DFT (PBEsol) predicts that the (110) surface of beta-SbO2 (C2/c) (10.1 Å film) has a work function Φ of 5.86 eV. DFT (PBEsol) predicts that the (100) surface of CaGa (Cmcm) (5.9 Å film) has a work function Φ of 3.03 eV.